Computed values

With r2SCAN+rVV10, we obtain for Y4SbAs2Se (P2/m) a volume-normalised absorption cross-section of a small spherical particle in water over 400–700 nm of 10 μm²/μm³ and a volume-normalised absorption cross-section of a small spherical particle in water over 700–1350 nm of 11 μm²/μm³.
With r2SCAN meta-GGA, we obtain for FeGaIrNb (F-43m) a volume-normalised absorption cross-section of a small spherical particle in water over 400–700 nm of 8.2 μm²/μm³ and a volume-normalised absorption cross-section of a small spherical particle in water over 700–1350 nm of 3.9 μm²/μm³.
With r2SCAN meta-GGA, we obtain for Ag5Pd2 (C2/m) a volume-normalised absorption cross-section of a small spherical particle in water over 400–700 nm of 26 μm²/μm³ and a volume-normalised absorption cross-section of a small spherical particle in water over 700–1350 nm of 5.6 μm²/μm³.
Calculations on Ba4F2NO (P2/m) with r2SCAN meta-GGA yield a volume-normalised absorption cross-section of a small spherical particle in water over 400–700 nm of 7.1 μm²/μm³ and a volume-normalised absorption cross-section of a small spherical particle in water over 700–1350 nm of 32 μm²/μm³.